DFT results

| formula | system | theory | remark | ¹⁷O C_Q [MHz] |
|---|---|---|---|---|
| low-density amorphous structure of InGaZnO₄ at 5.53 grams per cubic centimetre | O atom (bonded to 1 In, 1 Ga and 1 Zn; 3.59 Å from the defect) at interstitial H (charge -1; as a hydroxyl; nearest metals Ga at 2.4 Å, Zn at 2.5 Å, In at 3.1 Å, Ga at 3.4 Å and Zn at 3.6 Å) | HSE06 on r2SCAN geometries | such values missed their lab check; a learned potential made the glass; metals trap two of the electrons, and in HSE06 such forms are almost never as stable as charge +1; includes a lasting rearrangement of the glass | 4.59 |